Sc2Fe3Ru (10-12) surface in P6_3/mmc by r2SCAN+rVV10 → γ_surf 2.33 J/m2